Simulation summary

## amorphous mixed oxide of indium, gallium and zinc in the atomic proportions 4:1:1, Zn atom (bonded to 4 O; to 5 O without the defect; 2.39 Å from the defect) at an O vacancy (charge 0; the missing O was bonded to 3 In and 2 Zn; nearest metals In at 1.5 Å, In at 2.3 Å, In at 2.4 Å, Zn at 2.4 Å and Zn at 2.5 Å)
HSE06 on r2SCAN geometries results
remark: such values missed their lab check; a learned potential made the glass
C_Q(⁶⁷Zn): 19.0 MHz

## amorphous SiO2 between Mo(110) electrodes with 1.8 more O per nm², O atom (bonded to 2 Mo at 1.97 to 2.08 Å and 1 La at 2.21 Å; bonded to the added La; 1.3 Å outside the electrode's outer plane) at La on Mo's site (1.6 Å into the amorphous SiO2 from the electrode's outer plane) in a stack
r²SCAN results
remark: one small model of the interface; the stack has a lower, rebuilt form; includes a wider rearrangement of the stack; atoms move off their sites
topological (Bader) charge of O in the ground state: -1.20 e